Mg6ZrO8 (Fm-3m, #225), Mg antisite on the Zr site (Mg_Zr)
functional: r2SCAN with HSE06 band edges
remark: further charges may be stable; The perfect crystal gains by a distortion that a defect or a carrier set off in another calculation, so it is probably unstable at 0 K, and these numbers are for the undistorted form
ZPL energy for electron capture by the -1 charge state: 3.89 eV
relaxation energy for electron capture in charge state -1: 1.29 eV
average phonon energy for electron capture in charge state -1: 64 meV
lower bound on the Huang–Rhys factor S for electron capture in charge state -1: 20.2
classical electron capture barrier for charge state -1: 1.31 eV
vertical emission energy for radiative electron capture by the -1 state: 2.60 eV

MnWO4 (P2/c), (011) surface, ending in O over Mn
functional: r2SCAN+U
outward relaxation of surface O atoms relative to the slab center: -0.08 angstrom

BaCaSn2O6 (Pmn21), (100) surface, ending in O over O and 2 Sn and, on the other side, ending in BaCaO2 over O
functional: r²SCAN
averaged surface energy E_surf: 1.21 J m⁻²
occupied surface-state level above the bulk VBM: 0.18 eV
E_CBM − E_SS (lowest unoccupied surface state): 0.90 eV
average isotropic surface stress (positive = tensile): 2.2 N/m

Ag2HgGeTeS3 (Cm), (110) surface, ending in half a plane of Hg over S, from the bulk band edges
functional: HSE
electron affinity χ: 4.84 eV

B-Ta2O5, neutral O vacancy (V_O), at (0.11, 0.45, 0.98), Wyckoff 8f, μ_O at the O-rich limit
functional: r²SCAN
defect formation energy: 6.63 eV

C8H14ClGaN6S2 (P-1, #2), H vacancy (V_H), on the 2i (0.22, 0.23, 0.76) site
functional: DD-RSH-CAM
(1+/0) donor level above the valence band: 0.35 eV
(1+/0) donor level below the conduction band: 3.18 eV
(0/1-) acceptor level above the valence band: 2.73 eV
(0/1-) acceptor level below the conduction band: 0.80 eV

spinel ZnIn2O4 (Fd-3m, #227), H in an interstitial position (H_i)
functional: r2SCAN with HSE06 band edges
(1+/0) donor level above the valence band: 2.92 eV
(1+/0) donor level below the conduction band: 0.03 eV

Mg2ZnO3 (Cmc21, #36), substitutional Al impurity at the Zn site (Al_Zn), Δμ at the growth limit of lowest defect ΔH_f
functional: r2SCAN with HSE06 band edges
formation energy in the +1 charge state with the Fermi level at the valence band maximum: -2.94 eV
formation energy in the 0 charge state with the Fermi level at the valence band maximum: 1.25 eV

C16H6O8Zn2 (C2/c), (110) surface, ending in O over O and H, from the bulk band edges
functional: HSE
electron affinity χ: 2.73 eV

Sr3Lu2O6 (I4/mmm), (103) surface, ending in Sr over 2 O, from the bulk band edges
functional: r²SCAN
ionization potential: 3.25 eV

tetragonal PbTiO3, substitutional Tl impurity at the Pb site (Tl_Pb)
functional: DD-RSH-CAM
(1+/1-) transition level above the valence band: 1.02 eV
(1+/1-) transition level below the conduction band: 2.83 eV

Mn(AsF6)2 (P-1, #2)
functional: r2SCAN+U+rVV10
NN As–F separation: 1.69 angstrom
NN Mn–F separation: 2.12 angstrom

LuCu5 (F-43m), (111) surface, ending in Lu over Cu
functional: r²SCAN
electron work function: 3.35 eV

Mg5In2 (Ibam, #72), Mg diffusing interstitially, path: the easiest that leads in all three directions
functional: r2SCAN on a learned potential's paths
energy barrier for 3D migration: 0.72 eV

Ca4MgSi2N6 (Fddd, #70), substitutional Li impurity at the Mg site (Li_Mg)
functional: r2SCAN with HSE06 band edges
remark: further charges may be stable
number of unpaired electrons per defect of charge 0: 1
number of unpaired electrons per defect of charge -1: 0.00

V0.875Ti0.125O2 (Pmma), random alloy
functional: HSE
remark: The cell didn't keep the structure that is given, since the atoms of one kind of site moved 0.17 Å together, so its values are those of a distorted form
computed band gap: 1.98 eV

ordered Ga0.75Al0.25N (P-43m, #215), substitutional Mg impurity at the Al site (Mg_Al)
functional: r2SCAN with HSE06 band edges
remark: further charges may be stable
(0/1-) acceptor level above the valence band: 0.68 eV
(0/1-) acceptor level below the conduction band: 2.95 eV

SrNi2As2(1 0 1) surface (I4/mmm, #139), As termination above Ni
functional: r²SCAN
electron work function: 4.40 eV

MnB4O7 (Cmcm), (110) surface, ending in B over O
functional: r2SCAN+U
atom-projected moment m of the Mn atoms closest to the surface: 4.19 Bohr magnetons

CoRh2Se4(2 0 -1) surface (C2/m, #12), Se termination above Rh, Se and Co
functional: r²SCAN
outward relaxation of surface Se atoms relative to the slab center: -0.04 angstrom

Rh0.5Co1.5MnAl (Fm-3m, #225), disordered solid solution
functional: r²SCAN
average nearest-neighbor distance d(Co–Mn): 2.48 angstrom
average nearest-neighbor distance d(Co–Al): 2.49 angstrom
average nearest-neighbor distance d(Rh–Mn): 2.55 angstrom
average nearest-neighbor distance d(Rh–Al): 2.53 angstrom

Ge, complex formed by a substitutional P dopant and a substitutional S dopant (P_Ge–S_Ge)
functional: r²SCAN
remark: at or just beyond a band edge in HSE06
(1+/1-) transition level above the valence band: 0.61 eV

low quartz (SiO2), complex formed by a substitutional Mg impurity at the Si site and the O vacancy (Mg_Si–V_O)
functional: HSE
remark: the host may rearrange around Mg_Si–v_O(+2); a lower state of Mg_Si–v_O(+2) may be missing; Mg_Si–v_O(+2) may not be converged; shallow levels aren't counted
highest stable charge state q_max: 2 e

Tm6UO12 (R-3, #148), substitutional Mg impurity at the Tm site (Mg_Tm)
functional: r2SCAN with HSE06 band edges
remark: 4f levels left out
(0/1-) acceptor level above the valence band: 1.23 eV
(0/1-) acceptor level below the conduction band: 2.49 eV